DFT results

Within r2SCAN+rVV10, tetragonal CaGa<sub>2</sub>Te<sub>4</sub> (#111) is found to have a calculated bandgap of 0.84 eV.